Calculated properties

Ti3GaC2 MAX phase
functional: r2SCAN meta-GGA
resistivity at 300 K (a): 14 μΩ cm
resistivity at 300 K (c): 72 μΩ cm

Ba2RuO2Se2 in C2/m, No. 12, at 600 kelvin
functional: r2SCAN meta-GGA
lattice thermal conductivity within one 100 nm grain (a): 2.1 W/(m K)
lattice thermal conductivity within one 100 nm grain (b): 2.4 W/(m K)
lattice thermal conductivity within one 100 nm grain (c): 1.0 W/(m K)

Ag2Al2Se3S in C2
functional: r2SCAN meta-GGA
strongest Raman line: 236 cm-1
strongest Raman line percent of area: 28
strongest Raman line efficiency: 480 ×10⁻⁹ per cm per sr
total Raman efficiency: 1700 ×10⁻⁹ per cm per sr
mean electronic permittivity: 5.89

4H-Au in P63/mmc
functional: PBEsol + spin-orbit coupling
plasma energy: 8.3 eV
root mean square Fermi speed: 1.20 ×10⁶ m/s
states of both spins at Fermi level: 0.31 per eV per atom
electron phonon coupling lambda: 0.22
transport electron phonon coupling: 0.21
phonon energy below which half of the transport coupling lies: 8.9 meV
experiment: Au (Fm-3m): plasma energy = 9.1 eV (Drude plasma energy), electron–phonon coupling constant = 0.13 (femtosecond pump-probe reflectivity)

1T-ZrS2, at 300 kelvin
functional: r2SCAN+rVV10
median free path (heat carriers): 79 nm
median speed (heat carriers): 3.8 km/s
median lifetime (heat carriers): 22 ps

defect chalcopyrite MnGa2Se4
functional: r2SCAN and PBEsol+U
strongest infrared line: 233 cm-1
strongest infrared line's intensity: 487 km/mol
total infrared intensity: 1347 km/mol
highest polar longitudinal frequency: 270 cm-1

YMgAl in P-62m, No. 189
functional: r2SCAN meta-GGA
mean on site force constant (Y): 84 N/m
mean on site force constant (Mg): 74 N/m
mean on site force constant (Al): 89 N/m

ZrTi2Ni9 in R-3m
functional: r2SCAN meta-GGA
plasma energy (a): 1.9 eV
plasma energy (c): 2.3 eV

ZnIn2Te2Se2 in C2
functional: r2SCAN meta-GGA
remark: signs depend on the cell's orientation
second-harmonic coefficient (d16): 88.9 pm/V
second-harmonic coefficient (d23): -49.0 pm/V
second-harmonic coefficient (d22): 6.88 pm/V
second-harmonic coefficient (d14): -1.75 pm/V

KVO2(SO4) in P2_12_12_1, No. 19
functional: r2SCAN meta-GGA
remark: signs depend on the cell's orientation
electrons' part of the Pockels coefficient (r63): 0.31 pm/V
electrons' part of the Pockels coefficient (r41): 0.36 pm/V
electrons' part of the Pockels coefficient (r52): 0.30 pm/V

double perovskite Ba2InNbO6, at 300 kelvin
functional: r2SCAN meta-GGA
frequency below which heat is carried (50%): 85 cm-1
frequency below which heat is carried (90%): 222 cm-1

sulvanite-type Cu3TaS4 in P-43m
functional: r2SCAN meta-GGA
remark: signs depend on the cell's orientation
piezoelectric strain coefficient (d14): -5.0 pC/N